DFT results

r2SCAN+rVV10 shifted to the HSE06 gap run on Tl2BiAuBr6 (P1, No. 1) finished: photon energy hν at the 1 per micron onset of direct absorption = 3.39 eV, computed blueshift of the absorption onset from the bandgap = 0.29 eV, photon energy hν at the 10 per micron onset of direct absorption = 3.75 eV, direct optical absorption coefficient α at λ = 589 nm = 0.00 per μm, ideal solar cell efficiency for a 0.5 μm thick absorber with direct absorption only = 1.9 %
r2SCAN shifted to the HSE06 gap run on RbLi2(OH)3 (P21/m, No. 11) finished: photon energy hν at the 1 per micron onset of direct absorption = 6.46 eV, computed blueshift of the absorption onset from the bandgap = 0.06 eV, photon energy hν at the 10 per micron onset of direct absorption = 7.35 eV, direct optical absorption coefficient α at λ = 589 nm = 0.00 per μm, ideal solar cell efficiency for a 0.5 μm thick absorber with direct absorption only = 0.0 %
r2SCAN shifted to the HSE06 gap + spin-orbit coupling run on Bi3ScTi3O12 (Pc, No. 7) finished: photon energy hν at the 1 per micron onset of direct absorption = 4.02 eV, computed blueshift of the absorption onset from the bandgap = 0.26 eV, photon energy hν at the 10 per micron onset of direct absorption = 4.36 eV, direct optical absorption coefficient α at λ = 589 nm = 0.00 per μm, ideal solar cell efficiency for a 0.5 μm thick absorber with direct absorption only = 0.1 %
r2SCAN shifted to the HSE06 gap run on Na2NbF7 (C2/c) finished: photon energy hν at the 1 per micron onset of direct absorption = 7.02 eV, computed blueshift of the absorption onset from the bandgap = 0.06 eV, photon energy hν at the 10 per micron onset of direct absorption = 7.32 eV, direct optical absorption coefficient α at λ = 589 nm = 0.00 per μm, ideal solar cell efficiency for a 0.5 μm thick absorber with direct absorption only = 0.0 %
r2SCAN shifted to the HSE06 gap + spin-orbit coupling run on PbHCl3 (P-1, No. 2) finished: photon energy hν at the 1 per micron onset of direct absorption = 4.10 eV, computed blueshift of the absorption onset from the bandgap = 0.06 eV, photon energy hν at the 10 per micron onset of direct absorption = 4.44 eV, direct optical absorption coefficient α at λ = 589 nm = 0.00 per μm, ideal solar cell efficiency for a 0.5 μm thick absorber with direct absorption only = 0.0 %
r2SCAN shifted to the HSE06 gap run on AcSc(BO3)2 (R-3, No. 148) finished: photon energy hν at the 1 per micron onset of direct absorption = 6.84 eV, computed blueshift of the absorption onset from the bandgap = 0.02 eV, photon energy hν at the 10 per micron onset of direct absorption = 7.06 eV, direct optical absorption coefficient α at λ = 589 nm = 0.00 per μm, ideal solar cell efficiency for a 0.5 μm thick absorber with direct absorption only = 0.0 %
r2SCAN shifted to the HSE06 gap + spin-orbit coupling run on AgBi5Nb4O18 (Cm, No. 8) finished: photon energy hν at the 1 per micron onset of direct absorption = 3.75 eV, computed blueshift of the absorption onset from the bandgap = 0.37 eV, photon energy hν at the 10 per micron onset of direct absorption = 4.51 eV, direct optical absorption coefficient α at λ = 589 nm = 0.00 per μm, ideal solar cell efficiency for a 0.5 μm thick absorber with direct absorption only = 0.5 %
r2SCAN shifted to the HSE06 gap run on ScTaO4 (C2/c, No. 15) finished: photon energy hν at the 1 per micron onset of direct absorption = 5.75 eV, computed blueshift of the absorption onset from the bandgap = 0.31 eV, photon energy hν at the 10 per micron onset of direct absorption = 5.94 eV, direct optical absorption coefficient α at λ = 589 nm = 0.00 per μm, ideal solar cell efficiency for a 0.5 μm thick absorber with direct absorption only = 0.0 %